DFT results

According to r2SCAN+rVV10, C8H11BO4 (P-1, No. 2) has a field gradient Vzz (B) of 2.92 ×10²¹ V/m², a field gradient's asymmetry (B) of 0.44, a quadrupole coupling size (B) of 2.86 MHz and a highest NQR line (B) of 1.48 MHz.